DFT results

With PBEsol ΔSCF on r2SCAN+rVV10 geometries, we obtain for a C atom (in a molecule with no bond to the surface; bonded to H, N and C; one of 2 alike) of intact adsorbed pyridine on α-cristobalite SiO2(101) with 4.9 single silanols per nm² (coverage 0.61 per nm²) (remark: its lab check passed, but had no case like this) a C 1s BE (vs. E_vac of the adsorbate-free surface, one-point calibration to experiment) of 291.45 eV.